Calculations on the (10-10) surface of Zr9Re4P [P63/mmc] with DFT (r2SCAN) yield a surface energy per unit area of 1.8 J m-2.